Computed values

Crystal & Space group & Theory & Result \\
\hline
Y₂OTe₂ & Ibam, No. 72 & r²SCAN+rVV10 & c-axis hole effective mass 0.23 m0; mh* (∥ b) 0.46 m0; hole effective mass along the a axis 0.65 m0 \\
LiNi2O4 & Imma & r²SCAN+U & shortest Ni–O bond length 1.86 angstrom; shortest Li–O bond length 1.92 angstrom \\
LaSc2Mg9 & R-3m & r2SCAN & DOS at EF 0.81 per eV per atom \\
YbS₂Cl₂ & P-1, No. 2 & HSE06 & largest absolute integrated magnetization in any Yb atomic sphere 0.31 μ_B \\
MgZnGe & Pnma, No. 62 & r2SCAN & Drude plasma energy ħΩ_p 3.03 eV; Fermi velocity vF (rms) 5.72 ×10⁵ m/s; λ × ρ0 33.6 ×10⁻¹⁶ Ω m²; ħω_p,min 2.78 eV; plasma frequency along the direction where it is highest 3.43 eV; ρλ along the most favorable axis 28.8 ×10⁻¹⁶ Ω m² \\
ZnNiMnTe₃ & P2₁/m, No. 11 & r²SCAN+rVV10 & DOS at EF 0.36 per eV per atom \\
Sr₃Fe₂RuO₉ & P4/mmm, No. 123 & HSE06 & computed band gap Eg 0.00 eV \\
CaRh₆Sn₃Si & P-6m2, No. 187 & r2SCAN & shortest Rh–Si bond length 2.43 angstrom; shortest Rh–Sn bond length 2.62 angstrom; shortest Ca–Sn bond length 3.18 angstrom \\